Simulation summary

Crystal & Space group & System & Method & Remark & Result \\
\hline
InGaAsSb & P2221 & (110) surface, 8.6 Å film & PBEsol+D3(BJ) & - & VBM depth below vacuum 4.66 eV \\
Mg2Zn3S5 & Imm2 & - & MS0 & - & theoretical largest spacing between adjacent energy levels near the Fermi level 3.221 eV; theoretical HOMO-LUMO energy gap ΔE$_{HL}$ 3.221 eV \\
CoCl3 & - & neutral Co vacancy in a sheet, 32-atom cell & HSE06 & doubtful: the cell isn't fully relaxed & theoretical largest spacing between adjacent energy levels near the Fermi level 1.222 eV; theoretical HOMO-LUMO energy gap ΔE$_{HL}$ 0.410 eV; total magnetic moment per cell 7 μ_B; maximum site-projected spin moment 3.048 μ_B \\
YScAs (101) surface & P4/nmm & 10.8 Å thick film & HSE06 & - & DOS within ~0.2 eV of E$_F$ 0.735 states/eV per atom \\
Au$_4$Ag$_3$Al & P4/mmm & - & PBEsol & - & DOS within ~0.2 eV of E$_F$ 0.272 states/eV per atom \\
YRh4Ge2 & P42/mnm & Pt substituting for Rh, 1 in 16 & PBEsol & - & energy of substitution -0.20 eV \\
ScHfRhZn & P4mm & - & PET-OMat-S (machine-learned potential) & - & min. optical phonon freq. at Γ (imag. as negative) 107.9 cm-1 \\
Na$_3$Ca$_3$AlSb$_4$ & P6$_3$mc & point defect Bi$_{\mathrm{Ca}}$, 1 in every 12 substituted & r2SCAN & doubtful: the result may have an error that comes from the set-up or the analysis & avg. dopant–NN distance (14 neighbors) 3.695 Å \\